| Crystal | Symmetry | Case | Functional | Remark | Result |
|---|---|---|---|---|---|
| CO₂* → CO* + O* on Ru(10-15) with 8.9 × 10¹⁴ O atoms/cm² present beforehand | - | slab area 1.35 × 10⁻¹⁴ cm² per cell | r²SCAN+rVV10//rev-vdW-DF2 | not checked against measurements; the layer rearranges into a higher form than its reference, and a lower one may exist; the search may have missed a lower arrangement of the layer | energy change of the surface reaction, each species adsorbed on its own 0.13 eV |
| h-BN-like AlN with 8.33% Sc substitution on the cation sublattice, layers constrained to be planar | - | epitaxially strained to the (0001) plane of the wurtzite phase at +1% biaxial strain, single Al₄₄Sc₄N₄₈ SQS | LDA | not checked against measurements | a-axis length 3.157 angstrom; lattice parameter c 4.316 angstrom |
| (001)-oriented polar orthorhombic Hf₀.₅Zr₀.₅O₂ (space group Pca2_1) between short-circuited (110)-oriented molybdenum electrodes | - | 8 cation planes thick, ordered alloy, bcc Mo strained to fit the film, abrupt single-domain model, polarization counted from cubic fluorite, with 1/6 O removed for each outermost cation at its top interface | LDA on r²SCAN+rVV10 geometries | not checked against measurements; such voltages were far off in lab checks, mostly with the wrong sign | internal bias voltage at zero displacement field (top minus bottom electron barrier height) 0.06 V |
| gas-phase negative ion formation via e⁻ + TaH₂F₂ → TaHF₂ + H⁻ | - | - | CCSD(T)//ωB97X-D3(BJ) | not checked against measurements; a ground state's spin is unsure | Eth (thermochemical, 0 K) 2.32 eV |
| SiCl_ads → Cl_ads + Si_ads on the (110) surface of molybdenum | - | - | harmonic transition-state theory on RPBE//rev-vdW-DF2 | the saddle is mainly another motion than the bond's breaking | log10 of the forward rate constant in s⁻¹ at 200 °C 6.8; log10 of the forward rate constant in s⁻¹ at 300 °C 7.7; log10 of the forward rate constant in s⁻¹ at 400 °C 8.4; log10(k_rev/s⁻¹) at 300 °C, per site at unit coverages 4.1 |
| amorphous multicomponent oxide with In, Ga and Zn cations in a mole ratio of 10:1:1 | - | H atom (neighbours In at 2.00 Å (which has 5 O), In at 2.13 Å (5 O), In at 2.16 Å (4 O); nearest O at 2.63 and 2.76 Å) at an O vacancy holding two H (charge 0; as two H on metals; the missing O was bonded to 4 In; nearest metals In at 2.1 Å, In at 2.2 Å, In at 2.3 Å, In at 2.3 Å and In at 3.4 Å) | LAK on r²SCAN geometries | such values missed their lab check, which had only other elements; a learned potential made the glass; the sign means little, as η is near 1 | ²H quadrupole coupling constant C_Q -0.029 MHz; electric field gradient asymmetry parameter 0.99 |
| the reactant complex of the gas-phase ligand exchange Cu(iPr-amd) + SiH3N(CH3)2 → Cu(N(CH3)2) + SiH3N(C(CH3)(NCH(CH3)2))(CH(CH3)2) | - | singlet; iPr-amd: N,N'-diisopropylacetamidinate | PBE0-D3(BJ)//ωB97X-D3(BJ) | not checked against measurements | ΔH(298 K) relative to separated reactants -119.1 kJ mol⁻¹ |
| amorphous In₂O₃ | - | O atom (bonded to 3 In; 2.73 Å from the defect) at interstitial H (charge -1; as H on metal; nearest metals In at 1.9 Å, In at 2.0 Å, In at 2.9 Å, In at 3.1 Å and In at 3.1 Å) | r2SCAN | such values missed their lab check; a learned potential made the glass; usually not the lowest form at this charge | ¹⁷O QCC (C_Q) 3.35 MHz; electric field gradient asymmetry parameter 0.83 |
| low-density amorphous InGaZnO₄ (4.75 g/cm³) | - | Ga atom (bonded to 4 O; 3.37 Å from the defect) at an O vacancy holding two H (charge +2; as one H on metal and a hydroxyl; the missing O was bonded to 2 In, 1 Ga and 1 Zn; nearest metals Ga at 1.9 Å, In at 2.2 Å, In at 2.6 Å, Zn at 2.6 Å and Zn at 3.5 Å) | r2SCAN | such values missed their lab check; a learned potential made the glass | C_Q(⁷¹Ga) 14.3 MHz; electric field gradient asymmetry parameter 0.81 |
| carbon | No. 227 | substitutional Sr impurity, q = -1, S = 1/2, no scattering by free electrons or holes | r²SCAN + T-matrix and Boltzmann transport | this method missed its lab check on dopants that give free carriers; leaves out scattering by the defect's spin or reorientation; rough, as it's largely extrapolated to long waves; its structure depends on the supercell's size | lattice thermal conductivity κL (300 K, 1e21 defects/cm³) 72.8 W m⁻¹ K⁻¹ |
| gaseous InPh3 | - | - | PBE0-D3(BJ) | - | In-C bond distance, center to ligand 2.144 angstrom; IAO charge on the central In 0.88 e; QTAIM charge on the central In 1.27 e |
| amorphous HfO2 with 6.7 OH per nm² | - | reaction [C2H3O2]* + Hf(OtBu)4 → OtBu* + [C2H3O2]Hf(OtBu)3* (Hf(OtBu)4 = tetrakis(tert-butoxo)hafnium) at a full inhibitor layer of acetic acid (bound by AcOH + OH* → C2H3O2* + H2O; 6.7 per nm²), 1.19 nm² cell, gas at 10 Pa | transition-state theory on rev-vdW-DF2//r²SCAN+rVV10 | not checked against measurements; crowded by its periodic images; from a constrained structure, not a true saddle; one patch of a glass that a learned potential made; other bonds change too; the product can fall back, so it assumes a further step that takes 1 s; with estimated vibrations | lg(r_net / s⁻¹) per site, competing pathways excluded, T = 150 °C -33.5; lg(r_net / s⁻¹) per site, competing pathways excluded, T = 250 °C -31.2; lg(r_net / s⁻¹) per site, competing pathways excluded, T = 350 °C -29.6 |
| second intermediate in the aqueous cleavage of the Si-N bond of Si(NHSiH3)2(OH)-NHSiH3 (a cluster model of silicon nitride) by OH⁻ with N(CH3)4⁺ | - | 3 further explicit waters, etchant at 1 mol/L, its parts already together, associative path; at this point: adduct | B3LYP-D4/C-PCM | - | distance between the central Si and the leaving N 2.049 angstrom |
| bare Ir(111) | - | N atom (bonded to 2 C and Hf, and to Ir of the surface; one of 2 alike) of intact adsorbed Hf(NMe2)4, coverage 0.98 per nm² | RPBE ΔSCF on r²SCAN+rVV10 geometries | not checked against measurements | chemical shift of the nitrogen 1s binding energy relative to N with 2 C and one Hf as neighbours in TDMAH vapour, with the surface's pre-adsorption work function added 0.49 eV |
| amorphous In-Zn oxide (In:Zn = 1:5) | - | O atom (neighbours Zn at 1.89 Å (which has 4 O), Zn at 1.93 Å (4 O), In at 2.09 Å (5 O); 3.3 Å from the defect) at an O vacancy (charge +1; the missing O was bonded to 3 In; nearest metals In at 2.0 Å, In at 2.0 Å, In at 2.2 Å, Zn at 3.2 Å and Zn at 3.2 Å) | r2SCAN | a learned potential made the glass; it may ionize in a larger cell; this form is never the stable one in HSE06 | integrated s spin density within the atom's PAW sphere 0.004 electrons; np↑ − np↓ within the atomic PAW sphere 0.055 electrons |
| amorphous WO₃ slab with a surface OH density of 4.1 per nm², modeling the native oxide on tungsten | - | reaction Mo(C6H6)2 → Mo(C6H6)* + C6H6, 1.46 nm² of surface per supercell | optB88-vdW//r²SCAN+rVV10 | r2SCAN+rVV10 missed its lab check on barriers; a lower path may exist; an electron probably moves on adsorption; from a constrained structure, not a true saddle; may be too low, as electrons probably enter the slab's coarsely sampled conduction band; one patch of a glass that a learned potential made; the adsorbed molecule is an ion | activation barrier from the adsorbed state 0.98 eV |